Relaxed structures from a DFT study of these cases:
- interstitial O in Ti2AlN (P63/mmc)
- a neutral Al vacancy in Ti2AlN (P63/mmc)
- O trapped at a vacancy of Al in Ti2AlN (P63/mmc)
- a neutral N vacancy in Ti2AlN (P63/mmc)
- O trapped at a vacancy of N in Ti2AlN (P63/mmc)
- a neutral Ti vacancy in Ti2AlN (P63/mmc)
- O trapped at a vacancy of Ti in Ti2AlN (P63/mmc)
- O migration by the interstitial mechanism in Ti2AlN (P63/mmc)

They can include metastable forms, forms that only their symmetry keeps from distorting, and reference structures, such as a clean host or a free molecule. Many lattices were held, and may come from another functional. Learned potentials proposed many of the starting structures, and made any amorphous part.

A supercell (32 Al, 32 N, 1 O and 64 Ti atoms), relaxed in r2SCAN:
129
Lattice="-5.9597 -10.3225 0 -11.9194 0 0 0 0 -13.6221" pbc="T T T"
N -5.96 -10.314 -13.608
N -7.443 -7.746 -13.608
N -4.477 -7.746 -13.608
Ti -14.892 -8.606 -12.457
Ti -11.923 -8.601 -12.457
Ti -8.954 -8.605 -12.458
Ti -13.411 -6.022 -12.452
Ti -10.435 -6.022 -12.452
Ti -7.457 -6.013 -12.457
Ti -4.47 -6.014 -12.457
Ti -11.923 -3.445 -12.451
Ti -8.946 -3.445 -12.457
Ti -2.98 -3.445 -12.457
Ti -10.426 -0.871 -12.457
Ti -1.5 -0.871 -12.458
Ti -5.963 -8.604 -12.366
Ti -5.963 -3.445 -12.447
Ti -7.455 -0.862 -12.447
Ti -4.472 -0.862 -12.449
Al -16.236 -9.55 -10.215
Al -7.604 -9.552 -10.215
Al -13.367 -9.461 -10.216
Al -10.474 -9.461 -10.216
O -5.961 -8.603 -10.216
Al -14.899 -6.881 -10.216
Al -11.921 -6.88 -10.216
Al -8.942 -6.883 -10.216
Al -5.96 -6.706 -10.215
Al -13.408 -4.303 -10.216
Al -10.43 -4.302 -10.216
Al -7.474 -4.265 -10.216
Al -4.447 -4.266 -10.216
Al -8.92 -1.76 -10.216
Al -3.001 -1.76 -10.216
Al -11.921 -1.722 -10.216
Al -5.96 -1.721 -10.216
Ti -5.963 -8.604 -8.065
Ti -14.892 -8.606 -7.974
Ti -11.923 -8.601 -7.974
Ti -8.954 -8.605 -7.974
Ti -13.41 -6.022 -7.979
Ti -10.435 -6.022 -7.98
Ti -7.457 -6.013 -7.975
Ti -4.47 -6.014 -7.974
Ti -11.923 -3.445 -7.98
Ti -8.946 -3.445 -7.974
Ti -5.963 -3.445 -7.984
Ti -2.98 -3.445 -7.974
Ti -10.425 -0.872 -7.975
Ti -7.455 -0.862 -7.984
Ti -4.472 -0.862 -7.983
Ti -1.5 -0.872 -7.974
N -5.96 -10.315 -6.824
N -13.408 -7.74 -6.803
N -10.432 -7.74 -6.803
N -7.443 -7.746 -6.824
N -4.477 -7.746 -6.824
N -14.897 -5.161 -6.803
N -11.92 -5.162 -6.807
N -8.943 -5.161 -6.802
N -5.96 -5.16 -6.806
N -13.409 -2.584 -6.803
N -10.431 -2.584 -6.802
N -7.45 -2.581 -6.807
N -4.47 -2.581 -6.807
N -8.939 -0.001 -6.806
N -5.96 -0.001 -6.807
N -2.982 -0.001 -6.806
Ti -16.392 -9.458 -5.655
Ti -7.442 -9.458 -5.656
Ti -5.957 -6.886 -5.655
Ti -13.406 -9.463 -5.634
Ti -10.427 -9.463 -5.634
Ti -14.898 -6.881 -5.639
Ti -11.917 -6.879 -5.634
Ti -8.935 -6.881 -5.64
Ti -13.405 -4.3 -5.634
Ti -10.428 -4.301 -5.633
Ti -7.445 -4.298 -5.634
Ti -4.468 -4.298 -5.634
Ti -11.916 -1.717 -5.64
Ti -8.935 -1.718 -5.634
Ti -5.957 -1.719 -5.639
Ti -2.979 -1.718 -5.634
Al -14.908 -8.605 -3.405
Al -11.92 -8.601 -3.405
Al -8.933 -8.603 -3.405
Al -5.959 -8.602 -3.405
Al -13.41 -6.022 -3.405
Al -10.427 -6.023 -3.405
Al -7.445 -6.028 -3.405
Al -4.477 -6.028 -3.405
Al -11.92 -3.438 -3.405
Al -8.941 -3.442 -3.405
Al -5.96 -3.436 -3.405
Al -2.979 -3.442 -3.405
Al -10.433 -0.853 -3.405
Al -7.445 -0.863 -3.405
Al -4.474 -0.863 -3.405
Al -1.488 -0.854 -3.405
Ti -16.392 -9.457 -1.154
Ti -13.406 -9.463 -1.175
Ti -10.427 -9.463 -1.176
Ti -7.442 -9.458 -1.154
Ti -14.898 -6.881 -1.17
Ti -11.917 -6.879 -1.176
Ti -8.935 -6.881 -1.169
Ti -5.957 -6.886 -1.154
Ti -13.405 -4.3 -1.176
Ti -10.429 -4.301 -1.176
Ti -7.445 -4.298 -1.176
Ti -4.468 -4.298 -1.175
Ti -11.916 -1.717 -1.169
Ti -8.935 -1.718 -1.175
Ti -5.957 -1.719 -1.171
Ti -2.979 -1.718 -1.176
N -13.408 -7.74 -0.007
N -10.432 -7.74 -0.007
N -14.897 -5.161 -0.007
N -11.92 -5.162 -0.002
N -8.942 -5.161 -0.007
N -5.96 -5.16 -0.003
N -13.409 -2.584 -0.006
N -10.431 -2.583 -0.007
N -7.45 -2.581 -0.002
N -4.47 -2.581 -0.002
N -8.939 -0.001 -0.003
N -5.96 -0.001 -0.002
N -2.982 -0.001 -0.004

A supercell (31 Al, 32 N, 1 O and 64 Ti atoms), relaxed in r2SCAN:
128
Lattice="-5.9597 -10.3225 0 -11.9194 0 0 0 0 -13.6221" pbc="T T T"
N -17.873 -10.319 -13.621
N -13.41 -7.743 -13.615
N -10.429 -7.741 -13.616
N -4.472 -7.741 -13.616
N -11.918 -5.162 -13.616
N -2.983 -5.162 -13.616
N -8.939 -0.003 -13.616
N -5.962 -0.003 -13.616
Ti -8.937 -8.599 -12.454
Ti -5.968 -8.598 -12.453
Ti -11.915 -3.441 -12.454
Ti -2.991 -3.442 -12.455
Ti -10.43 -0.87 -12.453
Ti -4.476 -0.87 -12.455
Ti -14.902 -8.604 -12.445
Ti -11.924 -8.604 -12.445
Ti -13.413 -6.025 -12.445
Ti -10.432 -6.023 -12.45
Ti -7.451 -6.021 -12.449
Ti -4.473 -6.023 -12.448
Ti -8.939 -3.443 -12.449
Ti -5.965 -3.444 -12.449
Ti -7.453 -0.863 -12.448
Ti -1.494 -0.863 -12.443
Al -16.393 -9.465 -10.219
Al -13.411 -9.461 -10.213
Al -10.425 -9.465 -10.219
Al -7.451 -9.458 -10.218
Al -14.899 -6.885 -10.213
Al -11.922 -6.884 -10.214
Al -8.941 -6.887 -10.218
Al -5.96 -6.886 -10.217
Al -13.41 -4.296 -10.219
Al -10.435 -4.3 -10.218
Al -7.45 -4.301 -10.218
Al -4.469 -4.301 -10.217
Al -11.916 -1.724 -10.218
Al -8.944 -1.719 -10.217
Al -5.959 -1.72 -10.217
Al -2.985 -1.724 -10.218
Ti -14.904 -8.605 -7.982
Ti -11.922 -8.605 -7.981
Ti -8.945 -8.607 -7.98
Ti -5.96 -8.607 -7.981
Ti -13.413 -6.023 -7.981
Ti -10.434 -6.025 -7.985
Ti -7.453 -6.027 -7.987
Ti -4.472 -6.025 -7.985
Ti -11.926 -3.443 -7.98
Ti -8.946 -3.441 -7.987
Ti -5.961 -3.442 -7.987
Ti -2.98 -3.445 -7.98
Ti -10.434 -0.858 -7.981
Ti -7.454 -0.861 -7.985
Ti -4.473 -0.859 -7.98
Ti -1.493 -0.863 -7.978
N -7.45 -7.752 -6.8
N -13.41 -7.743 -6.81
N -10.431 -7.743 -6.812
N -4.47 -7.743 -6.811
N -11.921 -5.163 -6.812
N -8.94 -5.162 -6.823
N -5.961 -5.161 -6.822
N -2.98 -5.162 -6.812
N -10.438 -2.577 -6.801
N -7.45 -2.582 -6.822
N -4.462 -2.577 -6.799
N -1.491 -2.584 -6.806
N -8.941 0.001 -6.811
N -5.96 0 -6.812
N -2.983 0 -6.806
N 0.001 0 -6.805
Ti -7.449 -9.453 -5.655
Ti -11.911 -1.725 -5.655
Ti -2.983 -1.722 -5.654
Ti -16.391 -9.463 -5.627
Ti -13.407 -9.462 -5.642
Ti -10.425 -9.463 -5.627
Ti -14.898 -6.88 -5.642
Ti -11.916 -6.88 -5.641
Ti -8.944 -6.87 -5.647
Ti -5.952 -6.869 -5.647
Ti -13.407 -4.297 -5.627
Ti -10.421 -4.311 -5.647
Ti -7.448 -4.301 -5.648
Ti -4.475 -4.311 -5.647
Ti -8.925 -1.721 -5.647
Ti -5.97 -1.72 -5.647
Al -14.889 -8.596 -3.403
Al -11.93 -8.597 -3.403
Al -8.958 -8.574 -3.42
Al -5.944 -8.572 -3.419
Al -13.41 -6.034 -3.403
Al -10.435 -6.025 -3.406
Al -7.449 -6.014 -3.412
Al -4.466 -6.026 -3.406
Al -11.904 -3.471 -3.42
Al -2.997 -3.471 -3.419
Al -8.933 -3.444 -3.412
Al -5.969 -3.447 -3.411
Al -10.395 -0.862 -3.419
Al -7.451 -0.856 -3.406
Al -4.504 -0.86 -3.42
O -1.49 -0.861 -2.204
Ti -13.407 -9.459 -1.168
Ti -7.449 -9.517 -1.197
Ti -16.362 -9.447 -1.157
Ti -10.455 -9.447 -1.158
Ti -14.895 -6.882 -1.168
Ti -11.919 -6.882 -1.169
Ti -8.937 -6.881 -1.17
Ti -5.96 -6.88 -1.168
Ti -13.408 -4.331 -1.158
Ti -10.427 -4.299 -1.17
Ti -7.449 -4.301 -1.172
Ti -4.47 -4.299 -1.169
Ti -11.966 -1.694 -1.197
Ti -8.938 -1.722 -1.168
Ti -5.958 -1.722 -1.168
Ti -2.93 -1.692 -1.195
N -8.948 -10.319 0
N -7.451 -7.739 -0.011
N -8.939 -5.161 0
N -5.962 -5.16 0
N -13.41 -2.59 0
N -10.427 -2.584 -0.011
N -7.45 -2.583 0.001
N -4.474 -2.583 -0.011

A supercell (32 Al, 31 N, 1 O and 64 Ti atoms), relaxed in r2SCAN:
128
Lattice="-5.9597 -10.3225 0 -11.9194 0 0 0 0 -13.6221" pbc="T T T"
Ti -11.922 -8.606 -12.451
Ti -13.414 -6.023 -12.451
Ti -10.431 -6.023 -12.452
Ti -7.451 -6.027 -12.45
Ti -4.474 -6.027 -12.451
Ti -8.945 -3.44 -12.451
Ti -5.962 -3.443 -12.452
Ti -2.98 -3.44 -12.45
Ti -7.457 -0.861 -12.451
Ti -4.469 -0.861 -12.45
Ti -14.904 -8.605 -12.45
Ti -8.941 -8.605 -12.45
Ti -5.963 -8.587 -12.428
Ti -11.922 -3.441 -12.45
Ti -10.418 -0.871 -12.428
Ti -1.509 -0.871 -12.427
Al -16.389 -9.462 -10.216
Al -13.409 -9.463 -10.217
Al -10.428 -9.463 -10.217
Al -7.451 -9.463 -10.216
Al -14.9 -6.882 -10.217
Al -11.919 -6.882 -10.218
Al -8.939 -6.883 -10.217
Al -5.959 -6.88 -10.215
Al -13.409 -4.3 -10.217
Al -10.43 -4.301 -10.217
Al -7.45 -4.301 -10.218
Al -4.468 -4.301 -10.218
Al -11.92 -1.721 -10.216
Al -8.938 -1.721 -10.216
Al -5.959 -1.719 -10.218
Al -2.982 -1.722 -10.215
Ti -14.902 -8.604 -7.982
Ti -11.923 -8.604 -7.983
Ti -8.943 -8.604 -7.982
Ti -5.963 -8.604 -7.982
Ti -13.412 -6.024 -7.983
Ti -10.433 -6.024 -7.982
Ti -7.453 -6.023 -7.983
Ti -4.473 -6.023 -7.983
Ti -11.923 -3.443 -7.982
Ti -8.943 -3.443 -7.983
Ti -5.963 -3.443 -7.984
Ti -2.983 -3.443 -7.983
Ti -10.432 -0.862 -7.982
Ti -7.452 -0.862 -7.983
Ti -4.473 -0.862 -7.983
Ti -1.493 -0.862 -7.982
N -13.409 -7.742 -6.811
N -10.43 -7.742 -6.811
N -7.45 -7.741 -6.811
N -4.469 -7.741 -6.811
N -11.919 -5.162 -6.811
N -8.939 -5.161 -6.811
N -5.959 -5.161 -6.812
N -2.98 -5.161 -6.811
N -10.429 -2.581 -6.811
N -7.449 -2.581 -6.812
N -4.47 -2.581 -6.811
N -1.49 -2.581 -6.811
N -8.939 0 -6.811
N -5.96 0 -6.811
N -2.98 0 -6.811
N 0 0 -6.811
Ti -16.385 -9.46 -5.641
Ti -13.405 -9.46 -5.64
Ti -10.427 -9.46 -5.639
Ti -7.446 -9.46 -5.641
Ti -14.895 -6.879 -5.64
Ti -11.916 -6.88 -5.639
Ti -8.936 -6.879 -5.64
Ti -5.956 -6.879 -5.641
Ti -13.406 -4.3 -5.639
Ti -10.425 -4.299 -5.64
Ti -7.446 -4.299 -5.64
Ti -4.466 -4.299 -5.64
Ti -11.916 -1.719 -5.641
Ti -8.935 -1.719 -5.641
Ti -5.956 -1.719 -5.64
Ti -2.976 -1.719 -5.64
Al -14.897 -8.601 -3.408
Al -11.92 -8.604 -3.404
Al -8.941 -8.601 -3.407
Al -5.958 -8.601 -3.407
Al -13.411 -6.021 -3.404
Al -10.428 -6.021 -3.405
Al -7.449 -6.022 -3.406
Al -4.469 -6.023 -3.406
Al -11.919 -3.443 -3.407
Al -8.939 -3.44 -3.406
Al -5.959 -3.441 -3.405
Al -2.979 -3.441 -3.406
Al -10.428 -0.86 -3.407
Al -7.45 -0.859 -3.406
Al -4.469 -0.86 -3.406
Al -1.49 -0.86 -3.407
Ti -16.369 -9.451 -1.197
Ti -13.41 -9.461 -1.172
Ti -10.422 -9.461 -1.171
Ti -7.46 -9.451 -1.194
Ti -14.898 -6.883 -1.172
Ti -11.916 -6.88 -1.171
Ti -8.933 -6.883 -1.172
Ti -5.956 -6.882 -1.173
Ti -13.404 -4.295 -1.171
Ti -10.427 -4.295 -1.172
Ti -7.447 -4.3 -1.171
Ti -4.465 -4.3 -1.171
Ti -11.915 -1.735 -1.194
Ti -8.938 -1.717 -1.173
Ti -5.956 -1.717 -1.171
Ti -2.974 -1.717 -1.173
N -13.409 -7.742 0
N -10.428 -7.742 0
N -7.446 -7.747 0
N -4.473 -7.748 0
N -11.919 -5.161 0
N -8.939 -5.161 0
N -5.959 -5.162 0
N -2.979 -5.161 0
N -10.432 -2.575 0
N -7.45 -2.58 0
N -4.469 -2.58 0
N -1.486 -2.575 0
N -8.946 0 0
N -5.959 0 0
N -2.973 0 0
O 0.001 0.001 0

A supercell (32 Al, 32 N, 1 O and 63 Ti atoms), relaxed in r2SCAN:
128
Lattice="-5.9597 -10.3225 0 -11.9194 0 0 0 0 -13.6221" pbc="T T T"
N -8.942 -10.265 -13.618
N -13.409 -7.742 -13.617
N -10.429 -7.738 -13.614
N -7.451 -7.738 -13.614
N -4.471 -7.742 -13.616
N -11.916 -5.163 -13.614
N -8.939 -5.161 -13.62
N -5.964 -5.162 -13.614
N -13.36 -2.612 -13.618
N -10.427 -2.584 -13.614
N -7.453 -2.584 -13.614
N -8.94 -0.001 -13.616
Ti -14.902 -8.604 -12.451
Ti -2.983 -3.394 -12.52
Ti -4.431 -0.886 -12.52
Ti -1.534 -0.886 -12.517
Ti -11.92 -8.61 -12.449
Ti -8.939 -8.566 -12.425
Ti -5.965 -8.61 -12.447
Ti -13.417 -6.019 -12.449
Ti -10.425 -6.019 -12.445
Ti -7.455 -6.02 -12.444
Ti -4.468 -6.018 -12.448
Ti -11.888 -3.459 -12.425
Ti -5.991 -3.459 -12.426
Ti -8.94 -3.446 -12.444
Ti -10.438 -0.861 -12.447
Ti -7.446 -0.861 -12.448
Al -16.385 -9.46 -10.215
Al -13.417 -9.459 -10.216
Al -10.426 -9.481 -10.226
Al -7.454 -9.479 -10.226
Al -14.9 -6.89 -10.216
Al -11.916 -6.88 -10.218
Al -8.94 -6.87 -10.206
Al -5.965 -6.88 -10.217
Al -13.423 -4.289 -10.226
Al -10.42 -4.308 -10.206
Al -7.461 -4.308 -10.206
Al -4.457 -4.289 -10.227
Al -11.936 -1.717 -10.226
Al -8.941 -1.726 -10.217
Al -5.943 -1.716 -10.227
Al -2.982 -1.722 -10.233
Ti -14.903 -8.604 -7.981
Ti -11.926 -8.606 -7.99
Ti -8.943 -8.605 -7.988
Ti -5.962 -8.606 -7.99
Ti -13.416 -6.025 -7.99
Ti -10.431 -6.023 -7.981
Ti -7.454 -6.024 -7.98
Ti -4.471 -6.025 -7.99
Ti -11.924 -3.443 -7.988
Ti -8.943 -3.444 -7.98
Ti -5.963 -3.443 -7.991
Ti -2.984 -3.438 -7.971
Ti -10.434 -0.86 -7.99
Ti -7.453 -0.86 -7.99
Ti -4.469 -0.866 -7.971
Ti -1.498 -0.865 -7.971
N -11.923 -10.321 -6.816
N -13.411 -7.743 -6.813
N -10.43 -7.74 -6.82
N -7.45 -7.74 -6.818
N -4.47 -7.743 -6.814
N -14.9 -5.165 -6.815
N -11.918 -5.163 -6.82
N -8.94 -5.162 -6.807
N -5.963 -5.163 -6.819
N -10.428 -2.583 -6.818
N -7.452 -2.583 -6.819
N -4.466 -2.579 -6.805
N -1.497 -2.578 -6.805
N -11.917 0.001 -6.816
N -8.941 0 -6.814
N -2.981 -0.008 -6.805
Ti -10.437 -9.453 -5.655
Ti -7.44 -9.454 -5.656
Ti -13.405 -4.313 -5.655
Ti -4.47 -4.311 -5.656
Ti -11.906 -1.717 -5.656
Ti -5.968 -1.716 -5.656
Ti -16.389 -9.463 -5.635
Ti -13.405 -9.463 -5.633
Ti -14.898 -6.878 -5.633
Ti -11.916 -6.88 -5.649
Ti -8.938 -6.882 -5.64
Ti -5.959 -6.88 -5.648
Ti -10.429 -4.3 -5.64
Ti -7.447 -4.3 -5.641
Ti -8.937 -1.722 -5.648
Ti -2.977 -1.719 -5.571
O -2.982 -1.722 -3.469
Al -14.901 -8.604 -3.401
Al -11.934 -8.57 -3.406
Al -8.938 -8.609 -3.4
Al -5.947 -8.572 -3.405
Al -13.389 -6.051 -3.406
Al -4.49 -6.051 -3.405
Al -10.431 -6.023 -3.405
Al -7.451 -6.021 -3.405
Al -2.98 -3.564 -3.386
Al -11.924 -3.436 -3.4
Al -8.94 -3.443 -3.405
Al -5.954 -3.438 -3.401
Al -10.396 -0.865 -3.405
Al -7.485 -0.864 -3.405
Al -4.576 -0.8 -3.385
Al -1.387 -0.801 -3.384
Ti -16.386 -9.461 -1.164
Ti -13.41 -9.461 -1.166
Ti -14.898 -6.883 -1.166
Ti -11.914 -6.879 -1.168
Ti -8.938 -6.872 -1.17
Ti -5.963 -6.879 -1.168
Ti -10.42 -4.305 -1.17
Ti -7.455 -4.304 -1.168
Ti -8.939 -1.725 -1.168
Ti -10.411 -9.457 -1.129
Ti -7.468 -9.459 -1.128
Ti -13.396 -4.287 -1.129
Ti -4.482 -4.285 -1.13
Ti -11.926 -1.739 -1.128
Ti -5.952 -1.74 -1.13
N -2.98 -5.149 -0.006
N -4.517 -2.608 0.001
N -5.949 -0.007 -0.005
N -0.012 -0.007 -0.004
